Computed values

| formula | method | result |
|---|---|---|
| P-31m PbSb2O6(11-20) on Fm-3m CaF2(110) | r2SCAN+rVV10 with HSE06 band edges | valence band offset (PbSb2O6 relative to CaF2) 2.96 eV; conduction band offset (PbSb2O6 relative to CaF2) -3.31 eV |
| CaTa4O11(10-12) (P6_322)/GeTe(110) (Fm-3m) | r2SCAN+rVV10 with HSE06 band edges | valence band offset (CaTa4O11 relative to GeTe) -4.12 eV; conduction band offset (CaTa4O11 relative to GeTe) 0.555 eV |
| P2/c InTaO4(010) on P3221 SiO2(10-10) | r2SCAN+rVV10 with HSE06 band edges | valence band offset (InTaO4 relative to SiO2) -0.534 eV; conduction band offset (InTaO4 relative to SiO2) -3.04 eV |
| P31c Ge3N4(10-10) on I-42d CuInSe2(110) | r2SCAN+rVV10 with HSE06 band edges | valence band offset (Ge3N4 relative to CuInSe2) -0.644 eV; conduction band offset (Ge3N4 relative to CuInSe2) 2.44 eV |